| compound | system | method | remark | effective formation energy (stoichiometric bulk reference, 300 °C) [eV] |
|---|---|---|---|---|
| Ti adatom on the C49 TiSi2(110) slab terminated by a layer of Si atoms | top atoms shifted to the lowest form found in the cut's own cell | PBEsol | not checked against measurements; its lowest form is Si vacancy plus Ti on Si's site plus 2 × Si adatom; a lower form of the defect may exist; uses lower magnetic states in which it wasn't relaxed; another, rearranged cut of this plane is lower; this form of the face wouldn't be stable in equilibrium | 0.21 |
| Si atom adsorbed on the Si-terminated (101) surface of WSi2 (space group C11b) | ideal cut, lowest-energy termination | r2SCAN | not checked against measurements; this ideal face wouldn't be stable in equilibrium; may not be converged with the cell's size | -0.49 |